Formula; Case; Method; Remark; Result
amorphous InGaZnO₄ with 6.9 OH/nm²; "reaction [C6H6N]* + MoO2Cl2 → Cl* + [C6H6N]MoO2Cl at a full inhibitor layer of aniline (bound by aniline + OH* → C6H6N* + H2O; 4.3 per nm²), less one molecule per cell,, 1.16 nm² surface unit cell, gas-phase pressure of 10 Pa"; transition-state theory on rev-vdW-DF2//r2SCAN+rVV10; "not checked against measurements; an unconfirmed saddle; in the adsorbed product the ligand only bridges to the surface; one patch of a glass that a learned potential made; the slab has a lower form; with estimated vibrations"; log10 of the reverse rate constant in s⁻¹ (400 °C) 10.9
bilayer of WSSe (Se-W-S from the bottom) on MoSe2 in AbA AbA stacking; anion positions in capital letters, lowest plane first, strained to remove the lattice mismatch; rev-vdW-DF2; "not checked against measurements; sensitive to the choice of valence shells"; "energy relative to AbA BcB stacking 69.40 meV per unit cell; interlayer spacing between the facing atomic planes 3.796 Å"